DFT results

At the r2SCAN level, CaCoAuSi2 (I-4m2) shows an incompressibility of 109 GPa.

According to EAM (force field), intermetallic Fe2Ni7 (P-62m) has an incompressibility of 202 GPa.

At the PBEsol level, intermetallic Hf2ZnAl (Amm2) shows an incompressibility of 121 GPa.

At the r2SCAN level, HfCu4Zn (F-43m) shows an incompressibility of 154 GPa.

At the r2SCAN level, Ca2VInAl2S8 (P-42m) shows an incompressibility of 41 GPa.

At the MACE-MPA-0+D3(BJ) (machine-learned potential) level, ordered Bi2S0.5Te2.5 (Cm) shows an incompressibility of 37 GPa.

According to PET-OMAD-S (machine-learned potential), BaNbSbO6 (P312) has an incompressibility of 87 GPa.

At the SevenNet-l3i5 (machine-learned potential) level, Fe6NO (R-3) shows an incompressibility of 382 GPa.